DFT results

simple cubic Bi (space group Pm-3m), at 0.5 GPa by DFT-r2SCAN => elastic constant C44 7.53 GPa